Simulation summary

A Ga atom (bonded to 4 O; 3.76 Å from the defect) at an O vacancy (charge 0; the missing O was bonded to 3 Ga; nearest metals Ga at 1.6 Å, Ga at 1.6 Å, Ga at 1.9 Å, Ga at 3.4 Å and Ga at 3.5 Å) in amorphous Ga2O3 was studied in r2SCAN (remark: such values missed their lab check; a learned potential made the glass), where its ⁷¹Ga quadrupolar coupling constant C_Q equals 9.2 MHz and its electric field gradient asymmetry parameter equals 0.74. Within B2GP-PLYP-D3(BJ)//ωB97X-D3(BJ), the gas-phase dissociative electron attachment e⁻ + MoO2(OMe)2 → MoO(OMe)2 + O⁻ (remark: not checked against measurements; a ground state's spin is unsure) is found to have a thermochemical threshold at 0 K of 5.43 eV. Within rev-vdW-DF2, the elementary step PF* → F* + P* on the Si-terminated (011) facet of PtSi (indexed in the cell with b < a < c) (remark: not checked against measurements) is found to have a reaction energy relative to isolated adsorbed species, without coadsorbate interactions of -1.31 eV. interstitial Cu in Si-rich a-SiN:H (13 at.% H) (q = -1, average of the lowest-energy sites of the cells) was studied in r2SCAN (remark: this method missed its lab check; the glass is a bond-switching model; the guest binds to a flaw of the glass in some cells), where its distance from Cu to its nearest neighbor equals 1.79 Å. Within LAK on r²SCAN geometries, an O atom (bonded to 1 Ga and 2 Zn; to 1 In, 1 Ga and 2 Zn without the defect; 3.58 Å from the defect) at interstitial H (charge -1; as H on metal; nearest metals Zn at 1.7 Å, Zn at 1.8 Å, Ga at 3.0 Å, Ga at 3.0 Å and Zn at 3.2 Å) in amorphous InGaZnO4 (remark: such values missed their lab check; a learned potential made the glass; usually not the lowest form at this charge; the sign means little, as η is near 1) is found to have a ¹⁷O quadrupolar coupling constant C_Q of -2.31 MHz. Within PBEsol ΔSCF on r²SCAN+rVV10 geometries, a Hf atom (bonded to 4 N, and to 3 O of the surface) of intact adsorbed Hf(NEtMe)4 on bare α-Al2O3(0001) (coverage 0.73 per nm²) (remark: its lab check passed, but had no case like this; its calibration, in a metal, may not carry over; less sure for a transition metal in a compound) is found to have an EB(Hf 4f7/2) (adsorbate-free surface E_vac = 0, calibrated to one experimental line) of 21.58 eV. Silicon-on-niobium-site plus niobium monovacancy pair in NbSi2 (P6222) was studied in RPBE + transition-state theory with r²SCAN vibrations (remark: the same calculation in r2SCAN missed its lab check on diffusion in compounds; a lower path may exist), where its log10 D_defect (cm²/s) at 300 °C, in-plane (⊥ c) equals -37.5. the polar Pca2₁ phase of ZrO2 with 6.25 cat.% Y and 6.25 cat.% Ta (uniform switching through the tetragonal structure, (001) film, ε_biax = 0%, one quasirandom Zr28Y2Ta2O64 cell) was studied in r²SCAN+rVV10 (remark: this method missed its lab check; probably an upper bound; real films switch at far lower fields), where its Ec (intrinsic, max. path slope, forward) equals 10.5 MV/cm and its intrinsic coercive field from the maximum slope of the switching path, backward equals 8.9 MV/cm. Within RPBE on rescaled r²SCAN geometries, a free-standing wire, 0.79 nm across and running along [100], of AlNi (Pm-3m) (12 atoms per unit cell, composition Al6Ni6, T = 300 K, transport along the wire axis) (remark: not checked against measurements; functionals differ widely on its moments; its moments gain little, and may vanish with more k-points) is found to have a ballistic electrical conductance for a chemical potential shift of -0.2 eV of 4.97 G₀, a ballistic electrical conductance for a chemical potential shift of -0.1 eV of 5.98 G₀, a ballistic electrical conductance for a chemical potential shift of +0.1 eV of 7.71 G₀ and a ballistic electrical conductance for a chemical potential shift of +0.2 eV of 7.51 G₀. Within scalar-relativistic r²SCAN, a single gas-phase pair of neutral Se and Rh atoms (lowest-energy spin-unrestricted solution found) is found to have a number of unpaired electrons (nα − nβ) at r = 0.8 Å of 1, a number of unpaired electrons (nα − nβ) at r = 0.9 Å of 1, a number of unpaired electrons (nα − nβ) at r = 1 Å of 3, a number of unpaired electrons (nα − nβ) at r = 1.1 Å of 3, a number of unpaired electrons (nα − nβ) at r = 1.2 Å of 3 and a number of unpaired electrons (nα − nβ) at r = 1.3 Å of 3. The reaction Mo(CO)6 → Mo(CO)5* + CO* at a full inhibitor layer of trimethylamine (bound by NMe3 → C3H8N* + ½ H2; 3.4 per nm²), less one molecule per cell, on bare W(110) surface (1.48 nm² surface unit cell, gas-phase pressure of 10 Pa) was studied in transition-state theory on optB88-vdW//r²SCAN+rVV10 (remark: not checked against measurements; an upper limit; the inhibitors move aside, over an unknown barrier; with estimated vibrations), where its log10 of the reaction probability per surface collision at 250 °C equals 0.0. the transition state of the gas-phase ligand exchange Pt(MeCp)(CH3)3 + AlH3 → PtH(CH3)3 + AlH2(MeCp) (spin multiplicity 1, reaction step 1/2) was studied in ωB97X-D3(BJ), where its Al-C internuclear distance for the bond formed in going from reactants to products equals 2.28 Å and its Mayer bond order of the Al–C bond formed in the reaction equals 0.39.